DFT results

When the water-solvated [Ag(C$_2$H$_7$NO)(OH)] complex (linear, singlet, ligand bound by 1 amine N, protonated at alcohol O; ligand, in any protonation state: ethanolamine) is calculated with B3LYP-D4/C-PCM with no outer waters, the distance from the Ag center to the coordinated amine nitrogen is 2.143 Å and the Ag–O distance to the hydroxido ligand is 2.076 Å.